{"compound": "a free-standing (0001) film of 6 cation layers cut from α (corundum, R-3c) Al2O3", "system": "indexed on a 4.8 × 4.8 × 13.0 Å cell, bare", "method": "one-shot HSE06 on r2SCAN+rVV10 orbitals and geometries", "remark": "not checked against measurements; the k-mesh can miss a band edge", "E_vac − E_CBM(bulk) averaged over both faces [eV]": -0.54}